With DFT-r2SCAN, we obtain for ThGeO (space group Pmmm) a mean atomic volume of 18.6 A^3/atom. With r2SCAN+rVV10, we obtain for Ag12Cd12Ga11CmTe36 (space group Cm) a mean atomic volume of 31.8 A^3/atom.